According to LDA on r2SCAN+rVV10 geometries, free-standing α-Al2O3 in the corundum structure (R-3c, (0001) slab, thickness = 7 cation layers) (indexed on a 4.8 × 4.8 × 13.0 Å cell, 2×2 supercell, clean, 1 Ga substituting for Al per 78 Å² cell in the second cation layer) (remark: not checked against measurements) has a solution energy (taking up β-Ga2O3 and giving off corundum) of 0.129 eV per Ga and a doping-induced change in the vacuum level difference (dopant-side surface minus opposite surface) of -0.01 eV.
According to r2SCAN+rVV10, an unsupported (10-10) nanosheet of 6 cation layers taken from the wurtzite polymorph of AlN (P6_3mc) (3×2 cell, bare, 1 Ga_Al per 92 Å² cell, dopants in the second cation layer) (remark: not checked against measurements) has a solution energy (taking up wurtzite GaN and giving off wurtzite AlN) of 0.005 eV per Ga and a doping-induced change in the vacuum level difference (dopant-side surface minus opposite surface) of 0.00 eV.
According to r2SCAN on r2SCAN+rVV10 geometries, a free-standing (110) film of 6 cation layers cut from rutile (P42/mnm) SnO2 (2×1 cell, bare, doped with 2 Ga for Sn and 1 O vacancy per 43 Å² cell, dopants in the outermost cation layer) (remark: not checked against measurements) has a solution energy (taking up β-Ga2O3 and giving off rutile SnO2) of 0.279 eV per Ga and a doping-induced change in the vacuum level difference (dopant-side surface minus opposite surface) of 0.09 eV.